First-principles data

formula  system  functional  remark  log10 of the equilibrium fractional coverage by the intact molecule, ignoring reactions (250 °C)
bare amorphous Al2O3  bis(cyclopentadienyl)ruthenium adsorbed, 1.11 nm² cell, gas at 10 Pa  transition-state theory on ωB97M-V//r2SCAN+rVV10  not checked against measurements; includes a rearrangement of the surface; one patch of a glass that a learned potential made  -1.7
Cu(111) (clean surface)  bis(ethylcyclopentadienyl)ruthenium adsorbed on a full inhibitor layer of 1,2,4-triazole (bound by triazole → C2H2N3* + ½ H2; 5.4 per nm²), less one molecule per cell,, 1.48 nm² cell, gas at 10 Pa  transition-state theory on rev-vdW-DF2//r2SCAN+rVV10  not checked against measurements; with estimated vibrations  -8.7
dehydrated amorphous SiO2 with 1.4 free OH groups per nm² and strained, exposed Si atoms  H2 adsorbed on a full inhibitor layer of aniline (bound by aniline → C6H6N* + H*; 1.4 per nm²), 1.45 nm² cell, gas at 10 Pa  transition-state theory on rev-vdW-DF2//r2SCAN+rVV10  r2SCAN+rVV10 missed its lab check on layers' densities and losses; one patch of a glass that a learned potential made; the slab has a lower form  -8.1
bare Ru(0001)  tetrakis(dimethylamido)hafnium adsorbed on a full inhibitor layer of CF3C2H4SH (bound by CF3C2H4SH → C3H4SF3* + ½ H2; 5.7 per nm²), less one molecule per cell,, 1.57 nm² cell, gas at 10 Pa  transition-state theory on rev-vdW-DF2//r2SCAN+rVV10  not checked against measurements; the reference layer relaxed to a lower form; with estimated vibrations  -12.0